Formula & System & Method & Remark & ²⁹Si isotropic hyperfine coupling constant [MHz] & Axial spin-dipolar term b of the ²⁹Si A-tensor (A∥ = a_iso + 2b) [MHz] \\
\hline
Si & Cu(Si) center, charge -2, spin 1/2, about Cs symmetry, nucleus: Si with 4 Si at 2.36 to 2.37 Å, 3.94 Å from the atom with the most spin, mean of 2 alike & DD-PBE0 on HSE06 geometries & the isotropic part lacks core polarization & -20.3 & -3.49 \\